PBEsol predicts that Fr2BaSrF6 [Fm-3m] (+2% biaxial strain in the (111) plane) has an energy relative to the unstrained cell of 2.731 meV/atom and a mean in-plane stress, positive in tension of 0.941 GPa. r2SCAN predicts that SnSi2Ge3 [I-4m2] (under uniaxial strain of -1% in the [001] direction) has an energy relative to the unstrained cell of 0.776 meV/atom and a uniaxial stress, positive in tension of -0.992 GPa.